Simulation summary

## rutile-type WO2, (1 1 0) face, 3.5 Å slab
DFT-PBEsol results
nearest-neighbor distance averaged over all atoms: 1.959 Å
film thickness (nucleus to nucleus): 2.736 Å
minimum interatomic distance: 1.912 Å

## Hf3Ge2 [P4/mbm], (100) surface, 14.2 Å film
DFT-PBEsol results
nearest-neighbor distance averaged over all atoms: 2.688 Å
film thickness (nucleus to nucleus): 12.78 Å
minimum interatomic distance: 2.606 Å

## In3Al2PAs4 [Cm], (010) surface, 8.4 Å film
DFT-PBE results
nearest-neighbor distance averaged over all atoms: 2.488 Å
film thickness (nucleus to nucleus): 7.029 Å
minimum interatomic distance: 2.343 Å

## PbGe [R-3m], (11-20) surface, 6.9 Å film
DFT (LDA) results
nearest-neighbor distance averaged over all atoms: 2.737 Å
film thickness (nucleus to nucleus): 5.210 Å
minimum interatomic distance: 2.449 Å

## B1 Ni2 [I4/mcm, tetragonal], (1 0 0) face, 5.0 Å slab
DFT-PBE results
nearest-neighbor distance averaged over all atoms: 1.969 Å
film thickness (nucleus to nucleus): 3.946 Å
minimum interatomic distance: 1.938 Å

## Al1 Cu1 Ti1 [P3m1, trigonal], (11-20) face, 5.6 Å slab
DFT-PBE results
nearest-neighbor distance averaged over all atoms: 2.576 Å
film thickness (nucleus to nucleus): 4.202 Å
minimum interatomic distance: 2.525 Å

## Ag2CuSn [P21/m], (010) surface, 9.1 Å film
DFT-PBEsol results
nearest-neighbor distance averaged over all atoms: 2.702 Å
film thickness (nucleus to nucleus): 7.097 Å
minimum interatomic distance: 2.637 Å

## F6 Ni1 Rb2 [Fm-3m, cubic], (1 1 0) face, 5.9 Å slab
DFT-PBEsol results
nearest-neighbor distance averaged over all atoms: 2.022 Å
film thickness (nucleus to nucleus): 5.203 Å
minimum interatomic distance: 1.779 Å

## Hf5NbN6 [C2/m], (100) surface, 4.7 Å film
DFT-PBEsol results
nearest-neighbor distance averaged over all atoms: 2.166 Å
film thickness (nucleus to nucleus): 3.020 Å
minimum interatomic distance: 2.128 Å

## Cd2 P2 Sr1 [P-3m1, trigonal], (0001) face, 14.6 Å slab
DFT-PBE results
nearest-neighbor distance averaged over all atoms: 2.727 Å
film thickness (nucleus to nucleus): 12.34 Å
minimum interatomic distance: 2.591 Å

## FeCoTe2 [Imm2], (100) surface, 3.9 Å film
DFT-PBEsol results
remark: doubtful
nearest-neighbor distance averaged over all atoms: 2.451 Å
film thickness (nucleus to nucleus): 3.400 Å
minimum interatomic distance: 2.381 Å

## Ge1 Si3 W2 [Amm2, orthorhombic], (0 1 0) face, 9.2 Å slab
DFT-PBE results
nearest-neighbor distance averaged over all atoms: 2.541 Å
film thickness (nucleus to nucleus): 7.517 Å
minimum interatomic distance: 2.493 Å

## 2H beta-GaSe, freestanding sheet, 2-layer stack
PBE+D3(BJ) results
nearest-neighbor distance averaged over all atoms: 2.468 Å
thickness between the outermost atoms: 12.83 Å
avg. interlayer spacing: 8.003 Å

## Cs1 K1 Se1 [F-43m, cubic], (1 1 0) face, 5.7 Å slab
DFT-PBEsol results
nearest-neighbor distance averaged over all atoms: 3.256 Å
film thickness (nucleus to nucleus): 3.628 Å
minimum interatomic distance: 3.147 Å

## WC-type NbN, (11-20) face, 8.8 Å slab
DFT-PBEsol results
nearest-neighbor distance averaged over all atoms: 2.141 Å
film thickness (nucleus to nucleus): 7.151 Å
minimum interatomic distance: 2.043 Å

## In4 S1 Se3 [C2/m, monoclinic], freestanding sheet, 2-layer stack
r2SCAN+D3(BJ) results
nearest-neighbor distance averaged over all atoms: 2.600 Å
thickness between the outermost atoms: 13.72 Å
avg. interlayer spacing: 8.375 Å

## Mo1 S3 Se3 W2 [Cm, monoclinic], freestanding sheet, layer count 1
PBE+D3(BJ) results
nearest-neighbor distance averaged over all atoms: 2.446 Å
thickness between the outermost atoms: 3.491 Å
unit cell dimension a: 3.219 Å
cell parameter along the b axis: 16.69 Å

## B1 AgCl, (0 0 1) face, 8.4 Å slab
DFT-PBE results
nearest-neighbor distance averaged over all atoms: 2.777 Å
film thickness (nucleus to nucleus): 5.720 Å
minimum interatomic distance: 2.747 Å

## Ag [R-3m, rhombohedral], (10-11) face, 9.8 Å slab
DFT-r2SCAN results
nearest-neighbor distance averaged over all atoms: 2.864 Å
film thickness (nucleus to nucleus): 8.390 Å
minimum interatomic distance: 2.838 Å

## Al1 F5 Fe1 [Immm, orthorhombic], (1 0 0) face, 3.6 Å slab
DFT-PBEsol results
nearest-neighbor distance averaged over all atoms: 1.797 Å
film thickness (nucleus to nucleus): 2.339 Å
minimum interatomic distance: 1.687 Å

## Ni1 Pt3 Si4 [P2_1/m, monoclinic], (0 1 0) face, 3.5 Å slab
DFT-r2SCAN results
nearest-neighbor distance averaged over all atoms: 2.289 Å
film thickness (nucleus to nucleus): 2.714 Å
minimum interatomic distance: 2.262 Å

## TiPdSi2 [Pmc21], (010) surface, 9.5 Å film
DFT-PBEsol results
nearest-neighbor distance averaged over all atoms: 2.414 Å
film thickness (nucleus to nucleus): 8.807 Å
minimum interatomic distance: 2.344 Å

## As1 Ca4 I2 P1 [C2/m, monoclinic], (0 1 0) face, 10.9 Å slab
DFT-PBE results
nearest-neighbor distance averaged over all atoms: 2.929 Å
film thickness (nucleus to nucleus): 8.828 Å
minimum interatomic distance: 2.698 Å

## Nb1 P1 [I4_1md, tetragonal], (1 1 0) face, 8.3 Å slab
DFT-PBE results
nearest-neighbor distance averaged over all atoms: 2.481 Å
film thickness (nucleus to nucleus): 7.231 Å
minimum interatomic distance: 2.394 Å